Calculated properties

Task: estimate the RPBE ΔSCF on r²SCAN+rVV10 geometries result for a C atom (bonded to 2 H, C and Ga) of intact adsorbed GaEt3 on bare RuAl(110) (coverage 1.00 per nm²) (remark: its lab check passed, but had no case like this; partly dissociated, with a bond stretched by over 18%; at best metastable, as a reacted form is lower).
Answer: C 1s core-level binding energy relative to EF (calibrated against one experimental peak) 283.75 eV

Task: estimate the PBEsol ΔSCF on r²SCAN+rVV10 geometries result for a C atom (bonded to H, O and 2 C) of gaseous isopropoxodimethylgallium (GaMe2(OiPr)) (free molecule) (remark: its lab check passed, but lacked some of these elements).
Answer: C 1s XPS binding energy on the vacuum scale with single-line experimental calibration 291.68 eV and shift in C 1s core ionisation energy relative to carbon attached to 4 H in CH4 gas 0.84 eV

Task: estimate the RPBE ΔSCF on r²SCAN+rVV10 geometries result for a C atom (bonded to 2 H and 2 C) of intact adsorbed EtCOOH on bare (111)-oriented iridium surface (surface coverage 0.98 nm⁻²) (remark: its lab check passed, but had no case like this; the hole is probably overscreened in this small cell; a charge-transfer final state, so the main line may lie higher).
Answer: C 1s core-level binding energy relative to EF (calibrated against one experimental peak) 285.70 eV

Task: estimate the PBEsol ΔSCF on r²SCAN+rVV10 geometries result for a C atom (in C3H9Si; bonded to 3 H and Si; one of 3 alike) of the adsorbed product of the step Si-H* + SiMe3(NMe2) → Si-SiMe3* + HNMe2 on dimerized (100) surface of Si0.5Ge0.5 with (2×1) periodicity and one hydrogen atom adsorbed on each dimer atom (surface coverage 0.82 nm⁻²) (remark: its lab check passed, but had no case like this; one random arrangement of the alloy; the product may have lower forms).
Answer: EB(C 1s) (adsorbate-free surface E_vac = 0, calibrated to one experimental line) 288.76 eV

Q: What does HSE06 ΔSCF on r²SCAN+rVV10 geometries give for a C atom (bonded to 3 H and Al; one of 2 alike) of intact adsorbed AlMe2Cl on dried amorphous SiO2, with strained, exposed Si and 1.4 free OH per nm² (coverage 0.69 per nm²) (remark: its lab check passed, but had no case like this; one small patch, and a learned potential made the glass; the surface is metastable, as it has a lower form; at best metastable, as a reacted form is lower)?
A: The EB(C 1s) (adsorbate-free surface E_vac = 0, calibrated to one experimental line) is 289.45 eV.

Q: What does HSE06 ΔSCF on r²SCAN+rVV10 geometries give for a C atom (in a molecule with no bond to the surface; bonded to 3 C and Ru; one of 2 alike) of intact adsorbed Ru(EtCp)2 on amorphous InGaZnO4 bearing 6.9 OH groups per square nanometer (surface coverage 0.86 nm⁻²) (remark: its lab check passed, but had no case like this; one small patch, and a learned potential made the glass; the surface is metastable, as it has a lower form)?
A: The EB(C 1s) (adsorbate-free surface E_vac = 0, calibrated to one experimental line) is 289.67 eV.

Q: What does PBEsol ΔSCF on r²SCAN+rVV10 geometries give for a C atom (bonded to 3 H and N; the lower in binding energy of 2 such; one of 2 alike) of gaseous bis(1-dimethylamino-2-methyl-2-propoxo)germanium (Ge(dmamp)2) (isolated molecule)?
A: The C 1s XPS binding energy on the vacuum scale with single-line experimental calibration is 290.84 eV and the shift in C 1s core ionisation energy relative to carbon attached to 4 H in CH4 gas is 0.00 eV.

Task: estimate the PBEsol ΔSCF on r²SCAN+rVV10 geometries result for a C atom (bonded to H, C and Si) of gaseous vinyltrimethylsilane (SiMe3(vinyl)) (free molecule).
Answer: C 1s XPS binding energy on the vacuum scale with single-line experimental calibration 289.89 eV and shift in C 1s core ionisation energy relative to carbon attached to 4 H in CH4 gas -0.95 eV

Q: What does PBEsol ΔSCF on r²SCAN+rVV10 geometries give for a C atom (bonded to 3 H and Si) of intact adsorbed SiH3Me on bare (111)-oriented copper surface (surface coverage 1.14 nm⁻²) (remark: its lab check passed, but had no case like this)?
A: The C 1s core-level binding energy relative to EF (calibrated against one experimental peak) is 284.01 eV.

Q: What does PBEsol ΔSCF on r²SCAN+rVV10 geometries give for a C atom (in C10H9Ru; bonded to 2 C and Ru, and to 3 Ru of the surface) of the adsorbed product of the step RuCp2 → C10H9Ru* + H* (RuCp2 dissociates at a C-H bond of a ring) on Ru(0001), with a quarter layer of O in hcp hollows (2×2) (coverage 0.99 per nm²) (remark: its lab check passed, but had no case like this; the product may have lower forms)?
A: The C 1s core-level binding energy relative to EF (calibrated against one experimental peak) is 284.57 eV.

Task: estimate the PBEsol ΔSCF on r²SCAN+rVV10 geometries result for a C atom (in C12H14Hf; bonded to 3 C and Hf; C-C 1.41 to 1.49 Å, C-Hf 2.62 Å) of the adsorbed product of the step O-H* + O-Hf(MeCp)2(OMe)* → (O)2Hf(MeCp)2* + MeOH (earlier: Hf(MeCp)2Me(OMe) binds at O-H and loses Me as CH4) on hydroxylated m-HfO2(-111) slab with 2.3 singly coordinated and 2.3 bridge-bonded OH groups per nm² of surface (surface coverage 0.76 nm⁻²) (remark: its lab check passed, but had no case like this; the product may have lower forms).
Answer: EB(C 1s) (adsorbate-free surface E_vac = 0, calibrated to one experimental line) 289.90 eV

Q: What does HSE06 ΔSCF on r²SCAN+rVV10 geometries give for a C atom (bonded to H and 2 C) of intact adsorbed hexafluoroacetylacetone (enol) on ZrO2(-111) (monoclinic, clean surface) (surface coverage 0.75 nm⁻²) (remark: its lab check passed, but had no case like this; at best metastable, as a reacted form is lower)?
A: The EB(C 1s) (adsorbate-free surface E_vac = 0, calibrated to one experimental line) is 289.54 eV.

Task: estimate the r²SCAN ΔSCF on r²SCAN+rVV10 geometries result for a C atom (in CH; bonded to H, and to 3 Rh of the surface) of reacted CH2 (split into CH (on Rh) and H (on Rh)) on bare (111)-oriented rhodium surface (surface coverage 1.01 nm⁻²) (remark: other products may be lower).
Answer: C 1s core-level binding energy relative to EF (calibrated against one experimental peak) 283.36 eV

Task: estimate the PBEsol ΔSCF on r²SCAN+rVV10 geometries result for a C atom (bonded to 2 O and C, and to Si of the surface) of intact adsorbed CF3COOH on bare (010) surface of NiSi (space group Pnma, b < a and b < c) (surface coverage 0.89 nm⁻²) (remark: its lab check passed, but had no case like this; the thin slab distorts; the surface is metastable, as it has a lower form; at best metastable, as a reacted form is lower).
Answer: C 1s core-level binding energy relative to EF (calibrated against one experimental peak) 287.32 eV

Q: What does PBEsol ΔSCF on r²SCAN+rVV10 geometries give for a C atom (bonded to 3 H and Si; one of 3 alike) of intact adsorbed SiMe3(NMe2) on amorphous Al2O3 with 7.2 OH per nm² (coverage 0.90 per nm²) (remark: its lab check passed, but had no case like this; one small patch, and a learned potential made the glass; the surface is metastable, as it has a lower form)?
A: The EB(C 1s) (adsorbate-free surface E_vac = 0, calibrated to one experimental line) is 289.69 eV.

Task: estimate the HSE06 ΔSCF on r²SCAN+rVV10 geometries result for a C atom (in C4H11NSi; bonded to 2 H, N and C) of the adsorbed product of the step N-SiH2(NEt2)* + H → N-SiH2(NEtCHMe)* + H2 (earlier: SiH2(NEt2)2 binds at N-H and loses NEt2 as HNEt2) on β-Si3N4(0001) termination carrying 6.0 NH2 + 6.0 NH per nm² (surface coverage 0.67 nm⁻²) (remark: its lab check passed, but had no case like this; the product may have lower forms).
Answer: EB(C 1s) (adsorbate-free surface E_vac = 0, calibrated to one experimental line) 290.09 eV

Q: What does HSE06 ΔSCF on r²SCAN+rVV10 geometries give for a C atom (bonded to 3 H and O) of gaseous methanol (MeOH) (free molecule)?
A: The C 1s XPS binding energy on the vacuum scale with single-line experimental calibration is 292.52 eV and the shift in C 1s core ionisation energy relative to carbon attached to 4 H in CH4 gas is 1.68 eV.

Q: What does PBEsol ΔSCF on r²SCAN+rVV10 geometries give for a C atom (in C2H6N; bonded to 3 H and N; one of 4 alike) of reacted Sn(NMe2)4 (split into C4H12Cl2N2Sn (with Cl2 from the slab, with no bond to the surface) and 2 × C2H6N (on Si)) on chlorine-passivated Si(100)-2×1 surface with a single Cl on every dimer atom (surface coverage 0.85 nm⁻²) (remark: its lab check passed, but had no case like this; other products may be lower)?
A: The EB(C 1s) (adsorbate-free surface E_vac = 0, calibrated to one experimental line) is 290.22 eV.

Q: What does r²SCAN ΔSCF on r²SCAN+rVV10 geometries give for a C atom (in CO; bonded to O, and to 3 Mo of the surface) of reacted tricarbonyl(2,3-dimethylbutadiene)ruthenium (split into C8H10O2Ru (on Mo and O) and CO (on Mo)) on Mo(110), with half a layer of O in threefold hollows (2×1) (coverage 0.89 per nm²) (remark: its lab check passed, but had no case like this; other products may be lower)?
A: The C 1s core-level binding energy relative to EF (calibrated against one experimental peak) is 285.30 eV.

Task: estimate the HSE06 ΔSCF on r²SCAN+rVV10 geometries result for a C atom (bonded to 3 H and C; one of 3 alike) of gaseous tris(ethylcyclopentadienyl)yttrium (Y(EtCp)3) (free molecule) (remark: its lab check passed, but lacked some of these elements).
Answer: C 1s XPS binding energy on the vacuum scale with single-line experimental calibration 290.40 eV and shift in C 1s core ionisation energy relative to carbon attached to 4 H in CH4 gas -0.44 eV

Q: What does PBEsol ΔSCF on r²SCAN+rVV10 geometries give for a C atom (bonded to O and 2 C) of intact adsorbed acetylacetone (enol) on clean C54-TiSi2(001) slab (surface coverage 0.64 nm⁻²) (remark: its lab check passed, but had no case like this; the thin slab distorts; the surface is metastable, as it has a lower form)?
A: The C 1s core-level binding energy relative to EF (calibrated against one experimental peak) is 286.18 eV.

Task: estimate the RPBE ΔSCF on r²SCAN+rVV10 geometries result for a C atom (bonded to 2 H and 2 C; C-C 1.52 to 1.53 Å) of intact adsorbed HexSH on bare (110)-oriented tungsten surface (surface coverage 0.88 nm⁻²) (remark: its lab check passed, but had no case like this; at best metastable, as a reacted form is lower; the hole is probably overscreened in this small cell; a charge-transfer final state, so the main line may lie higher).
Answer: C 1s core-level binding energy relative to EF (calibrated against one experimental peak) 285.54 eV

Q: What does RPBE ΔSCF on r²SCAN+rVV10 geometries give for a C atom (bonded to 3 H and Al; one of 4 alike) of gaseous isopropoxodimethylaluminium dimer ([AlMe2(OiPr)]2) (free molecule) (remark: its lab check passed, but lacked some of these elements)?
A: The C 1s XPS binding energy on the vacuum scale with single-line experimental calibration is 288.90 eV and the shift in C 1s core ionisation energy relative to carbon attached to 4 H in CH4 gas is -1.94 eV.

Q: What does r²SCAN ΔSCF on r²SCAN+rVV10 geometries give for a C atom (in C2H5S; bonded to 3 H and C) of the adsorbed product of the step OH* + EtSH → SEt* + H2O on hydroxylated anatase TiO2(001), with 4.7 terminal OH per nm² (coverage 0.78 per nm²) (remark: its lab check passed, but had no case like this; the real surface's full reconstruction is left out; the product may have lower forms)?
A: The EB(C 1s) (adsorbate-free surface E_vac = 0, calibrated to one experimental line) is 289.83 eV.